DFT results

| Crystal | Symmetry | Case | Method | Remark | Result |
|---|---|---|---|---|---|
| NiAgCuAl | Pmmm | (001) biaxial strain, ε = +2% | DFT (r2SCAN) | - | calculated band gap 0.0 eV |
| Mn4CoPtNi4 | P4/m | (001) biaxial strain, ε = +3% | DFT (LDA) | not the ground state | net moment 1.6 μB per atom |